Computed values

Compound, Symmetry, Case, Method, Remark, Result
Sn₂B₂O₅, P1, electrons, r²SCAN + SOC, -, Seebeck coefficient at room temperature and a carrier concentration of 1e+18 cm⁻³ -541 uV/K; Seebeck coefficient at room temperature and a carrier concentration of 1e+19 cm⁻³ -344 uV/K; Seebeck coefficient at room temperature and a carrier concentration of 1e+20 cm⁻³ -162 uV/K; Seebeck coefficient at room temperature and a carrier concentration of 1e+21 cm⁻³ -51 uV/K
Mo2Se3S, P3m1, holes, r²SCAN + SOC, "The undoped crystal's own electrons and holes change the coefficient by 10 μV/K or more up to 10¹⁹ per cm³ at 900 K, and the second set's often at heavier doping and lower temperature too. Those values hang on the gap, and on giving electrons and holes the same relaxation time. r2SCAN usually makes a gap too narrow. HSE06 gives these bands a gap of 1.19 eV", peak thermoelectric power factor per relaxation time at room temperature 3.8 ×10¹⁰ W/(m K² s); peak thermoelectric power factor per relaxation time at 600 K 13 ×10¹⁰ W/(m K² s); peak thermoelectric power factor per relaxation time at 900 K 27 ×10¹⁰ W/(m K² s)
Sn₃O₄ (tritin tetroxide), P2₁/c, -, r²SCAN+rVV10, -, root-mean-square displacement of Sn along one axis at 0 K 0.035 Å; root-mean-square displacement of O along one axis at 0 K 0.058 Å
NaAl(PO4)F, C2/c, electrons, HSE06 + SOC, -, Seebeck coefficient at 600 K and a carrier concentration of 1e+18 cm⁻³ -487 uV/K; Seebeck coefficient at 600 K and a carrier concentration of 1e+19 cm⁻³ -292 uV/K; Seebeck coefficient at 600 K and a carrier concentration of 1e+20 cm⁻³ -119 uV/K